Simulation summary

formula & space group & method & remark & result \\
\hline
LiRh3 & Imm2 & r2SCAN+SOC & not checked against measurements & Sharvin conductance per unit area through the (111) plane 1.29 ×10¹⁵ S/m²; mean ballistic G/A, averaged over all planes 1.13 ×10¹⁵ S/m² \\
ReCoB & Pnma & PBEsol & not checked against measurements; the lattice has imaginary phonons at 295 K in one or more functionals & Sharvin conductance per unit area through the (001) plane 0.456 ×10¹⁵ S/m²; Sharvin conductance per unit area through the (100) plane 0.387 ×10¹⁵ S/m²; Sharvin conductance per unit area through the (010) plane 0.728 ×10¹⁵ S/m²; Sharvin conductance per unit area through the (110) plane 0.657 ×10¹⁵ S/m²; Sharvin conductance per unit area through the (101) plane 0.419 ×10¹⁵ S/m²; Sharvin conductance per unit area through the (011) plane 0.678 ×10¹⁵ S/m² \\
Ni3Sn4 & C2/m & LAK & not checked against measurements & Sharvin conductance per unit area through the (001) plane 0.484 ×10¹⁵ S/m²; Sharvin conductance per unit area through the (100) plane 0.397 ×10¹⁵ S/m²; Sharvin conductance per unit area through the (010) plane 0.620 ×10¹⁵ S/m²; Sharvin conductance per unit area through the (110) plane 0.601 ×10¹⁵ S/m²; Sharvin conductance per unit area through the (101) plane 0.426 ×10¹⁵ S/m²; Sharvin conductance per unit area through the (011) plane 0.602 ×10¹⁵ S/m² \\